When a surface Ni atom (bonded to 4 Si, and to 2 C of the adsorbate; 0.2 Å above the adsorbate-free surface's top heavy atom) beside intact adsorbed pyridine on bare, unpassivated NiSi(010) (space group No. 62, Pnma setting, b shortest) (coverage 0.89 per nm²) is calculated with PBEsol ΔSCF on r2SCAN+rVV10 geometries (remark: its lab check passed, but had no case like this; the thin slab distorts; the surface is metastable, as it has a lower form; its calibration, in a metal, may not carry over), the Ni 2p3/2 binding energy (referenced to the Fermi level, calibrated to one measured line) is 853.17 eV.

When SiO adspecies on the Si termination of NbSi2(10-12) is calculated with r2SCAN+rVV10//rev-vdW-DF2 (remark: the same calculation in rev-vdW-DF2 missed its lab check), the adsorption energy E_ads (negative = bound) is -3.02 eV and the ΔE_form with H2O, SiH4 and H2 gases as the energy reference is -1.27 eV.

We ran DD-PBE0 on HSE06 geometries on a Pt–C defect pair (PtSi–CSi) in diamond cubic Si in Fd-3m (charge -1, spin 1/2, about Cs symmetry, nucleus: C with 3 Si at 1.93 Å and 1 Pt at 2.19 Å, part of the defect, 2.19 Å from the atom with the most spin) and found that its isotropic ¹³C hyperfine coupling constant is -4.48 MHz, its b(¹³C) (where A∥ = a + 2b) is 2.12 MHz and its net spin within the atom's Voronoi cell is 0.023 electrons.

We ran LAK on r2SCAN geometries on an H atom (neighbours Zn at 1.75 Å (which has 2 O), In at 1.80 Å (5 O); nearest O at 2.67 and 2.70 Å) at an O vacancy holding one H (charge -1; as H on metal; the missing O was bonded to 2 In, 1 Ga and 1 Zn; nearest metals Zn at 1.6 Å, In at 2.0 Å, In at 2.7 Å, Ga at 3.3 Å and Zn at 3.4 Å) in low-density a-InGaZnO4 model with ρ = 5.53 g·cm⁻³ (remark: such values missed their lab check, which had only other elements; a learned potential made the glass; metals trap two of the electrons, and in HSE06 such forms are almost never as stable as charge +1; includes a lasting rearrangement of the glass) and found that its C_Q (e²qQ/h) of ²H is 0.061 MHz and its electric field gradient asymmetry parameter is 0.32.

We ran rev-vdW-DF2//r2SCAN+rVV10 on SiMe2(NMe2)2 adsorbed on amorphous SiO2 with 2.1 OSiMe3 and 2.1 OH per nm² (coverage 0.69 per nm², intact) (remark: not checked against measurements; one small patch, and a learned potential made the glass; the surface is metastable, as it has a lower form) and found that its adsorption energy (negative if bound) is -0.65 eV.

When an extra Na atom in amorphous Al2SiO5 (charge +1, Fermi level at mid-gap, mean over cells' lowest sites) is calculated with DD-PBE0 on r2SCAN geometries (remark: not checked against measurements; a learned potential made the glass), the insertion energy relative to an isolated Na atom is -3.85 eV.

We ran PBE0-D3(BJ)//ωB97X-D3(BJ) on gaseous AlH(NEtMe2) (name: (ethyldimethylamine)hydridoaluminium) (remark: not checked against measurements; more diffuse functions might bind the anion more; the ion is at best metastable; a dipole-bound anion wouldn't show in this basis) and found that its AEA (anion consists of loosely bound fragments) is -0.23 eV.

We ran r2SCAN+rVV10//rev-vdW-DF2 on surface-bound WOI4 on silicon-terminated tetragonal WSi2(112) (remark: the same calculation in rev-vdW-DF2 missed its lab check on binding energies; the surface itself rearranges; some starts fell apart, so it may be short-lived) and found that its harmonic ΔG_ads at 200 °C, 10 Pa is -2.64 eV, its harmonic ΔG_ads at 300 °C, 10 Pa is -2.35 eV and its harmonic ΔG_ads at 400 °C, 10 Pa is -2.06 eV.

When gaseous ZnMe(NMe2) (name: (dimethylamido)(methyl)zinc) is calculated with ωB97M-V//ωB97X-D3(BJ) (remark: not checked against measurements; the ion is at best metastable), the EA (adiabatic) is -0.32 eV and the negative-ion vertical detachment energy is 0.56 eV.

We ran PBEsol on rescaled r2SCAN geometries on a free-standing 1.75 nm thick (0001) film of MoP in P-6m2 (11 atomic layers, both faces Mo-terminated, with 5.5 N atoms/nm² adsorbed in an ordered layer on the top face, 300 K, current along [11-20]) (remark: not checked against measurements) and found that its ballistic-limit G/W (chemical potential shift Δμ = -0.2 eV) is 10.5 G₀/nm, its ballistic-limit G/W (chemical potential shift Δμ = -0.1 eV) is 10.7 G₀/nm, its ballistic-limit G/W (chemical potential shift Δμ = +0.1 eV) is 10.4 G₀/nm and its ballistic-limit G/W (chemical potential shift Δμ = +0.2 eV) is 9.93 G₀/nm.

We ran r2SCAN+rVV10 on a top Al atom (originally bonded to 3 O and 3 F) carrying 2 dmae (the surface has 2 F fewer; dmae = 2-dimethylaminoethoxide) on fluorinated α-Al2O3(0001), with 15.3 F per nm² (1.37 nm² cell) (remark: a state may be metastable) and found that its atomic charge of Al from Bader analysis is 2.60 e, its overall QTAIM (Bader) charge of the ligands is -1.64 e, its outward relaxation of the Al atom is 0.07 Å, its minimum bond length of the Al atom to the surface is 1.78 Å and its number of surface bonds retained by the Al atom is 4.

We ran PBE0-D3(BJ) on the gas-phase reaction Sb(NEt2)3 + H2O → Sb(NEt2)2(OH) + HNEt2 and found that its imaginary frequency of the transition state (absolute value) is 887 cm⁻¹, its breaking O-H bond length in the transition state is 1.277 Å, its breaking Sb-N bond length in the transition state is 2.210 Å, its N···H separation in the TS structure for the nascent bond is 1.213 Å and its Sb···O separation in the TS structure for the nascent bond is 2.520 Å.

We ran r²SCAN on a Zn atom (bonded to 4 O at 1.89 to 2.12 Å) in a-InGaZnO (In:Ga:Zn = 5:1:6) (defect-free, quenched sample 4) (remark: such values missed their lab check; a learned potential made the glass) and found that its ⁶⁷Zn C_Q is -29.3 MHz and its electric field gradient asymmetry parameter is 0.62.

We ran r2SCAN+rVV10//rev-vdW-DF2 on the H2 adsorbate on Ir(211) (remark: the same calculation in rev-vdW-DF2 missed its lab check on binding energies; some starts fell apart, so it may be short-lived) and found that its harmonic ΔG_ads at 200 °C, 10 Pa is 0.63 eV, its harmonic ΔG_ads at 300 °C, 10 Pa is 0.77 eV and its harmonic ΔG_ads at 400 °C, 10 Pa is 0.90 eV.

We ran ωB97X-D3(BJ) on gaseous TaF4(NHtBu)⁻ (doublet, anion of: (tert-butylamido)tetrafluorotantalum) and found that its largest ∠F–Ta–N is 111 degrees.

We ran harmonic transition-state theory on optB88-vdW//rev-vdW-DF2 on the reaction IrF6* + Si* → IrF5* + SiF* on Si-terminated IrSi(011) (axes b < a < c) (remark: the same calculation in rev-vdW-DF2 missed its lab check on barriers; the path may rise further; only an estimate, as no saddle converged; further bonds break past the saddle) and found that its log10 of the forward rate constant in site⁻¹ s⁻¹ at 200 °C and unit coverages is 9.2, its log10 of the forward rate constant in site⁻¹ s⁻¹ at 300 °C and unit coverages is 9.8, its log10 of the forward rate constant in site⁻¹ s⁻¹ at 400 °C and unit coverages is 10.2 and its log10 of the site-normalized backward rate constant in s⁻¹ at unit coverages, 300 °C is -11.1.